Calculated properties

Q: What does DFT-HSE06 give for a regular Si-Si bond with added 2 F near the interface of SiO2 on Si0.5Ge0.5(001) strained to Si (1.6 Å into the Si0.5Ge0.5 from interface 1) (remark: one site in one model; this method missed its lab check)?
A: The isotropic hyperfine coupling constant A<sub>iso</sub> of the 73Ge nucleus with the most spin density, charge state +1 is -112.8 MHz.